{"compound": "RhCo", "space_group": "P3m1", "method": "MACE-MPA-0 (machine-learned potential)", "remark": "without LO-TO splitting", "top zone-centre optical mode [cm-1]": 253}
{"compound": "Li7Cu2N3", "space_group": "R-3m", "method": "PBE+D3", "remark": "without LO-TO splitting", "top zone-centre optical mode [cm-1]": 835}
{"compound": "tetragonal MgO2Zn", "space_group": "No. 115", "system": "+1.2% isotropic strain within the (100) plane", "method": "PBE", "remark": "without LO-TO splitting", "top zone-centre optical mode [cm-1]": 506}
{"compound": "rhombohedral Al2BiO6Ti", "space_group": "No. 146", "method": "CHGNet 0.3.0 (machine-learned potential)", "remark": "without LO-TO splitting", "top zone-centre optical mode [cm-1]": 613}